Q: What does r2SCAN on r2SCAN+rVV10 geometries give for a slab model of the antipolar orthorhombic Pbca Hf₀.₅Zr₀.₅O₂ (100) surface (free-standing, 6 cation layers) (indexed on a 10.0 × 5.2 × 5.1 Å cell, Hf and Zr in alternate planes, with 3 H2O taken up on each face per 27 Å² cell) (remark: the same calculation in r2SCAN+rVV10 missed its lab check; the bare film is only metastable)?
A: The adsorption energy per H₂O relative to the bare film (negative if favorable) is -1.364 eV.

Task: estimate the r2SCAN+rVV10 on r2SCAN geometries result for the recoil ejection of HfCl2 from the surface of amorphous HfO2 with 6.7 OH per nm², then modified (OH replaced by Cl: 3.3 per nm²) (kick along the outward normal to the group HfCl2 as a whole with ligands that it shared with its neighbours, which has 5 Hf-O and 2 Cl-Hf bonds to the surface and whose Hf lies 3.39 Å below the highest atom, 1.19 nm² cell at 0 K) (remark: not checked against measurements; a learned potential made the glass).
Answer: unrelaxed binding energy of HfCl₂ (cost of removal as a neutral unit, all atoms fixed) 21.04 eV

Q: What does PBE0-D3(BJ)//ωB97X-D3(BJ) give for the abstraction reaction Al(CH₃)₃ + F → Al(CH₂)(CH₃)₂ + HF in the gas phase?
A: The enthalpy change from reactants to products at 298 K is -149.7 kJ/mol.

Task: estimate the HSE06 ΔSCF on r2SCAN+rVV10 geometries result for a C atom (bonded to 3 H and C; one of 3 alike) of intact adsorbed (3-aminopropyl)triethoxysilane on F/a-SiO₂ at 4.1 F atoms nm⁻² (coverage 0.69 per nm²) (remark: not checked against measurements; one small patch, and a learned potential made the glass; the surface is metastable, as it has a lower form).
Answer: core-level C 1s binding-energy shift (relative to C bonded to 3 H and C in gaseous APTES) 0.64 eV

Task: estimate the PBEsol on r2SCAN geometries result for Pd solute in NbN (niobium(III) nitride) [P6̄m2] (rich limits set by the pure elements or spontaneous vacancies, ignoring other compounds) (remark: the same calculation in r2SCAN missed its lab check; this route is in doubt).
Answer: equilibrium Ea for N-vacancy-assisted diffusion from the ground-state site, Nb-rich 7.00 eV and equilibrium Ea for N-vacancy-assisted diffusion from the ground-state site, N-rich 14.99 eV

Task: estimate the ωB97M-V//ωB97X-D3(BJ) result for the reaction LaCl₃(CO)⁺(g) → LaCl₂(CO)(g) + Cl⁺(g) (remark: not checked against measurements).
Answer: dissociation energy (T = 0 K) 7.97 eV

Task: estimate the r2SCAN+rVV10 result for a single Ga adatom on graphene.
Answer: shortest distance to an C atom at the most stable adsorption site 2.59 Å, zad − z_top(clean) at the lowest-energy site 2.15 Å, q_Bader at the most stable adsorption site 0.63 e and absolute Hirshfeld spin moment of the adatom at its most stable site 0.00 μ_B

Task: estimate the LC-ωPBE-D3(BJ)/SMD//B3LYP-D4 result for H₃PO₄ attack on an Al(NH₂)₂(NH₃)-NHAl(NH₂)₂(NH₃) cluster representing AlN with Al–N bond rupture in aqueous medium (3 further explicit waters, etchant at 1 mol/L, a path on which the metal first binds the new group) (remark: this method missed its lab check; the metal has fewer neighbors than in many solids, so may react far more easily than its film; the metal may hold too few waters; ωB97M-V's barriers on metals are below measured ones; forms with a further bridge, which can be much lower, were left out).
Answer: Gibbs free energy barrier at 25 °C (largest rise from the reactants or any preceding minimum) 61.9 kJ/mol and lg(k/s⁻¹) per bond from Eyring theory at 25 °C and c(etchant) = 1 mol/L 2.0

Task: estimate the PBEsol on r2SCAN geometries result for vacancy-mediated tin diffusion in VN (vanadium(III) nitride) [P6̄m2] (on V's site, paired with a vacancy of V, rich limits set by the pure elements or spontaneous vacancies, ignoring other compounds) (remark: the same calculation in r2SCAN missed its lab check; a structure wasn't relaxed in its final electronic state; diffusion in real samples may be far faster).
Answer: Q with thermal equilibrium vacancies (V-rich limit) 6.96 eV and Q with thermal equilibrium vacancies (N-rich limit) 4.20 eV

Q: What does HSE06 on r2SCAN geometries give for an O atom (neighbours Ga at 1.94 Å (which has 3 O), Zn at 1.95 Å (4 O), In at 2.04 Å (5 O); 2.61 Å from the defect) at an O vacancy with one H 2.1 Å away (charge -1; as H on metal; the missing O was bonded to 2 Ga and 1 Zn; the metals nearest to the vacant site are Ga at 1.4 Å, Ga at 1.4 Å, Zn at 1.9 Å, Ga at 3.8 Å and In at 3.8 Å) in InGaZnO₄ in a low-density amorphous state at 5.24 g/cm³ (remark: such values missed their lab check; a learned potential made the glass; metals trap two of the electrons, and in HSE06 such forms are almost never as stable as charge +1)?
A: The ¹⁷O C_Q is 5.59 MHz and the asymmetry parameter of the nuclear quadrupole interaction is 0.56.

Task: estimate the HSE06 result for Mg on Al's site next to a vacancy of O in theta-Al2O3 [C2/m] (charge 0, spin 1/2, on the O site with 3 Al at a mean 1.83 Å and the Al site with 6 O at a mean 1.93 Å, about C1 symmetry, nucleus: Al with 5 O at 1.85 to 1.91 Å, 3.45 Å from the atom with the most spin) (remark: this charge is never the stable one).
Answer: ²⁷Al quadrupolar coupling constant 8.96 MHz, nuclear quadrupole coupling asymmetry η 0.23, spin density integrated over the atom's Voronoi cell 0.118 electrons, atomic s spin population ρs (PAW sphere) 0.005 electrons, p-projected spin magnetization within the atom's PAW sphere 0.011 electrons and d-projected spin magnetization within the atom's PAW sphere 0.006 electrons

Task: estimate the rev-vdW-DF2 result for N(CH₃)₂ adsorbed on Al/Cu-terminated η2-CuAl (001) (b < c < a axis convention).
Answer: total net Bader charge summed over the adsorbate atoms -0.88 e, work function change upon adsorption at one adsorbate per 1.23 nm² -0.39 eV and upper end of the adsorbate's harmonic vibrational spectrum 2965 cm⁻¹

Q: What does r2SCAN ΔSCF on r2SCAN+rVV10 geometries give for a surface Ga atom (bonded to 3 As, and to N of the adsorbate; 0.4 Å below the adsorbate-free surface's top heavy atom) beside intact adsorbed N2H4 on pristine GaAs(110) (coverage 0.74 per nm²) (remark: its lab check passed, but had no case like this; its calibration, in a metal, may not carry over)?
A: The Ga 2p3/2 binding energy (referenced to the vacuum level of the adsorbate-free surface, calibrated to one measured line) is 1121.86 eV.

Q: What does HSE06 on r2SCAN geometries give for substitutional Ge on the Al site at the Sb-core 90° Shockley partial in AlSb (aluminium antimonide) [F4̄3m] (Burgers vector 1/6⟨112⟩, line along ⟨110⟩, glide plane (111), core structure: glide set, with the double-period reconstruction, one defect per 17.5 Å of line) (remark: not checked against measurements)?
A: The most stable charge state at the dislocation core with the Fermi level at mid-gap is -2 e, the ground-state charge of the defect in bulk material away from the dislocation, EF at the middle of the band gap is 1 e, the charge transition level ε(+1/0) in the bulk, relative to the VBM is 1.18 eV and the charge transition level ε(0/-1) in the bulk, relative to the VBM is 1.50 eV.

Q: What does rev-vdW-DF2 give for an ordered monolayer of the silanetriol C12H25F3O3Si (O-H* + R-Si(OH)3 → O-Si(OH)2R* + H2O, R = 12,12,12-trifluorododecyl) on β-Si3N4(0001) with 6.0 OH and 6.0 NH per nm² (remark: not checked against measurements; the silanes aren't cross-linked; the uncoated surface has a lower, rebuilt form; a small difference, which magnifies errors)?
A: The differential reaction energy per molecule from 2.00 to 4.00 molecules/nm² (negative = favorable) is -0.7 eV.

Task: estimate the PBEsol ΔSCF on r2SCAN+rVV10 geometries result for a surface Si atom (bonded to H and 2 Si; 0.1 Å above the adsorbate-free surface's top heavy atom) beside intact adsorbed NH2 on H-terminated Si(100)-(2×1) (one H per dimer atom) (coverage 0.85 per nm²) (remark: its lab check passed, but had no case like this; at best metastable, as a reacted form is lower; a bond of the surface opens).
Answer: Si 2p3/2 binding energy (referenced to the vacuum level of the adsorbate-free surface, calibrated to one measured line) 104.03 eV and Si 2p3/2 chemical shift referenced to the substrate's own Si 2p3/2 line 0.04 eV

Q: What does PBEsol on r2SCAN geometries give for a struck Ga lattice atom in ordered In₀.₅Ga₀.₅As (CuAu-ordered zinc blende structure, bonded to 4 As, 144-atom cell at 0 K, kicked along [0.33 -1 -0.5], 25° from pointing at a bonded neighbour, on a line that passes 1.0 Å from the As atom 2.3 Å ahead, one trajectory after a recoil of 11.9 eV) (remark: not checked against measurements)?
A: The max. PE over trajectory frames (perfect lattice taken as zero) is 8.48 eV.

Task: estimate the RPBE ΔSCF on r2SCAN+rVV10 geometries result for an Al atom (in CH3Al; bonded to C, and to 3 Al of the surface) of the adsorbed product of the step AlMe2* → AlMe* + Me* (earlier: AlMe3 monomer dissociates at its bond to Me) on bare Al(111) (coverage 0.91 per nm²) (remark: not checked against measurements; the product may have lower forms).
Answer: core-level Al 2p3/2 binding-energy shift (relative to Al bonded to 3 C in gaseous AlMe3, after adding the adsorbate-free surface's work function) -2.83 eV

Q: What does r2SCAN molecular dynamics give for the recoil ejection of AlF from the surface of AlN(0001) with three F for every four top Al atoms (kick along the outward normal to the group AlF as a whole with ligands that it shared with its neighbours, which has 3 Al-N, 1 Al-F and 1 F-Al bonds to the surface and whose Al lies 1.69 Å below the highest atom, 1.00 nm² cell at 0 K, one trajectory after a recoil of 13.12 eV, the departing fragment being the kicked atoms with any ligands that hung on them, less any that have broken away)?
A: The perpendicular kinetic energy of the ejecting fragment, t = 114.04 fs is 1.16 eV and the perpendicular kinetic energy of the ejecting fragment, t = 145.39 fs is 0.30 eV.

Task: estimate the r²SCAN result for an O atom (bonded to 2 Ga and 1 Zn; 2.91 Å from the defect) at an O vacancy (charge +2; the missing O was bonded to 3 Ga; nearest metals Ga at 1.8 Å, Ga at 2.2 Å, Ga at 2.5 Å, Zn at 2.9 Å and Zn at 3.8 Å) in non-crystalline Ga-Zn oxide of metal composition Ga:Zn = 1:1 (remark: such values missed their lab check; a learned potential made the glass; includes a lasting rearrangement of the glass).
Answer: ¹⁷O C_Q 3.60 MHz and asymmetry parameter of the nuclear quadrupole interaction 0.44

Task: estimate the harmonic transition-state theory on optB88-vdW//rev-vdW-DF2 result for CH₃CH₂I* → CH₂CH₂I* + H* on Ru(0001) with 3.1 Me-amd per nm² (1.59 nm² cell, Me-amd: N,N'-dimethylacetamidinate) (remark: the same calculation in rev-vdW-DF2 missed its lab check on clean surfaces' barriers; only an estimate, as no saddle converged; may be too fast, as any rise to the separated fragments isn't counted; a reactant or product has no intact minimum; further bonds break past the saddle).
Answer: log10 of the rate constant of the forward reaction in s⁻¹ at 200 °C 4.4, log10 of the rate constant of the forward reaction in s⁻¹ at 300 °C 5.8 and log10 of the rate constant of the forward reaction in s⁻¹ at 400 °C 6.8

Task: estimate the HISS result for V_O with added S near the a-HfO₂/a-SiO₂ interface (0.3 Å into the amorphous HfO2 from interface 1) (remark: one site in one model; a metastable level in HSE06; the same calculation in HSE06 missed its lab check).
Answer: E(+1/0) − EV, with EV of amorphous HfO₂ 1.38 eV

Task: estimate the ωB97M-V/SMD//B3LYP-D4 result for the second transition state for Ti–O bond cleavage in Ti(OH)₃-OTi(OH)₃ (TiO₂ cluster model) by H₃PO₄ in aqueous solution (1 further explicit water, etchant at 1 mol/L, a path on which the metal first binds the new group; at this point: H transfer).
Answer: Wiberg bond order between the central Ti and the leaving O 0.58, central Ti atomic charge (IAO) 1.55 e and IAO partial charge of the leaving oxygen atom -0.78 e

Q: What does r²SCAN give for a Ga atom (neighbours O at 1.87, 1.89, 1.95 and 2.00 Å; nearest metal Ga at 2.68 Å; 3.56 Å from the defect) at an O vacancy holding one H (charge 0; as H on metal; the missing O was bonded to 1 Ga and 3 Zn; nearest metals Zn at 1.5 Å, Ga at 2.0 Å, Zn at 2.5 Å, Ga at 3.1 Å and Zn at 3.1 Å) in amorphous multicomponent oxide with In, Ga and Zn cations in a mole ratio of 1:3:6 (remark: not checked against measurements; a learned potential made the glass; this method's Ga and In couplings were 30 to 70% too small in two measured radicals; the isotropic part lacks core polarization; this form is never the stable one in HSE06)?
A: The a_iso for ⁶⁹Ga is 330 MHz, the smallest-magnitude ⁶⁹Ga A-tensor principal value is 298 MHz, the ⁶⁹Ga hyperfine coupling Ayy (intermediate-magnitude principal value) is 301 MHz and the principal value of A(⁶⁹Ga) with the largest magnitude is 390 MHz.

Task: estimate the GGA-PBEsol result for cobalt diffusion along the Σ=5 (001) twist boundary of face-centred cubic Cu (remark: the same calculation in r2SCAN missed its lab check).
Answer: relative stability of substitutional Co (energy above the lowest-energy Co state there) 0.00 eV, energy difference between the substitutional Co–vacancy pair on Cu sites and the most stable state of Co there 0.52 eV and energy of the Co interstitial/interstitialcy relative to the lowest-energy Co configuration there 0.61 eV

Q: What does PBEsol on r2SCAN geometries give for vacancy-mediated vanadium diffusion in AuAl₂ (gold dialuminide) [Fm3̄m] (on Al's site, paired with a vacancy of Al) (remark: the same calculation in r2SCAN missed its lab check)?
A: The activation energy of diffusion at a fixed vacancy concentration is 0.94 eV.

Task: estimate the PBE0-D3(BJ)/SMD//B3LYP-D4 result for the Si–O bond-breaking reaction between the F⁻ ion and Si(OH)₃-OH under aqueous conditions (2 further explicit waters, etchant at 1 mol/L, associative path) (remark: this method missed its lab check).
Answer: Gibbs free energy barrier at 25 °C (largest rise from the reactants or any preceding minimum) 67.1 kJ/mol and lg(k/s⁻¹) per bond from Eyring theory at 25 °C and c(etchant) = 1 mol/L 1.0

Q: What does r2SCAN+rVV10 give for a rutile TiO₂ supercell (16 formula units) with 1 Ga and 1 V substituting for Ti atoms (lowest arrangement found, stress-free, space group Cm, the ideal rutile cell's axes a ≤ b) (remark: not checked against measurements; the cell is polar, so this may be a frozen ferroelectric's response; undoped rutile TiO2 comes out much too soft; includes local shifts around the defects)?
A: The ionic polarisation (point-charge model, formal valences) is 8.3 μC/cm².

Task: estimate the DD-RSH-CAM result for a cerium dopant on a silicon site in ZrSiO₄ (zirconium(IV) silicate) [I4₁/amd] (remark: a charge may not be stable; not checked against measurements).
Answer: ZPL position for hole capture by a center of charge -1 5.52 eV, lattice relaxation energy for hole capture by the -1 charge state 1.39 eV, average phonon energy for hole capture in charge state -1 83 meV, lower bound to the Huang-Rhys S factor for hole capture at a centre in charge state -1 16.7, classical nonradiative hole-trapping barrier (defect charge -1 before capture) 3.09 eV and luminescence band maximum for radiative capture of a hole by the defect with charge -1 4.14 eV

Task: estimate the rev-vdW-DF2//r2SCAN+rVV10 result for the ligand transfer F* + Al(CH3)2(OCH3) → OCH3* + AlF(CH3)2, which hands OCH3 to a top La atom (originally bonded to 9 F) on LaF₃(0001) (1.33 nm² cell) (remark: not checked against measurements; other bonds change too).
Answer: reaction energy at infinite separation of both reactants and products -0.07 eV, energy of the adsorbed product state with respect to the separated reactants -1.76 eV and product desorption energy 1.68 eV

Q: What does LAK on r2SCAN geometries give for an O atom (bonded to 1 In and 2 Ga at 1.83 to 2.08 Å) in non-crystalline In-Ga oxide of metal composition In:Ga = 1:1 (defect-free, quenched sample 6) (remark: such values missed their lab check; a learned potential made the glass)?
A: The ¹⁷O C_Q is 5.11 MHz.

Q: What does RPBE ΔSCF on r2SCAN+rVV10 geometries give for a surface Ta atom (bonded to 10 Ta, and to Si of the adsorbate; level with the adsorbate-free surface's top heavy atom) beside reacted SiMe3Cl (split into C3H9Si (on Ta) and Cl (on Ta)) on bare Ta(110) (coverage 0.81 per nm²) (remark: its lab check passed, but had no case like this; other products may be lower)?
A: The Ta 4f7/2 binding energy (referenced to the Fermi level, calibrated to one measured line) is 21.85 eV and the Ta 4f7/2 chemical shift referenced to the substrate's own Ta 4f7/2 line is 0.28 eV.